First-principles data

- YNbO4 (C2/m, monoclinic): optPBE-vdW electron effective mass 1.24 electron masses
- SrCaMgAsSb (Cmc2_1, orthorhombic): LDA electron effective mass 0.26 electron masses
- Tl2SCl6 (Immm, orthorhombic): PBEsol electron effective mass 0.51 electron masses
- AgAlTeSe (I2_12_12_1, orthorhombic): BLYP electron effective mass 0.13 electron masses
- Mg2BeHg3Se3Te3 (Cm): r2SCAN electron effective mass 0.08 electron masses
- Mg2CdZnTe4 (Pmm2, orthorhombic): WC electron effective mass 0.12 electron masses
- MgV2I6 (C2/m, monoclinic): rVV10 electron effective mass 1.25 electron masses
- Y4TeSe3At4 (Cm, monoclinic): r2SCAN+D3(BJ) (remark: doubtful) electron effective mass 1.02 electron masses
- Cd4Be2STe5 (P3m1, trigonal): HSE06 electron effective mass 0.18 electron masses
- CaCdOS (P6_3mc, hexagonal): PBEsol electron effective mass 0.25 electron masses
- Na2InSbI3Br3 (P1, triclinic): r2SCAN (remark: doubtful) electron effective mass 0.70 electron masses
- CaCd2ZnTe4 (I-4, tetragonal): PBEsol electron effective mass 0.13 electron masses
- RaAlO6I (P312): MGGAC electron effective mass 0.58 electron masses
- Ca2As3PN8 (P1): r2SCAN electron effective mass 0.46 electron masses
- Cs2PuBr5Cl (Cm, monoclinic): r2SCAN (remark: doubtful) electron effective mass 2.71 electron masses
- Ag2CdSiSe2Te2 (C2, monoclinic): PBEsol electron effective mass 0.06 electron masses
- K2GaInO4 (P2/m): r2SCAN electron effective mass 0.33 electron masses
- Li2TiF6 (P-31m, trigonal): PBEsol (remark: doubtful) electron effective mass 9.06 electron masses
- BiNbO4 (Cmc2_1, orthorhombic): EV93 (remark: doubtful) electron effective mass 0.98 electron masses
- BeZn3S4 (P-43m, cubic): r2SCAN electron effective mass 0.25 electron masses
- KLuO2 (P63/mmc): TASK electron effective mass 0.73 electron masses
- CdGaAsS (R3m, rhombohedral): r2SCAN electron effective mass 0.07 electron masses
- B2Al3P2As3 (R3m): PBEsol (remark: doubtful) electron effective mass 0.27 electron masses
- Li2HgSiSe4 (I-42m, tetragonal): HISS electron effective mass 0.20 electron masses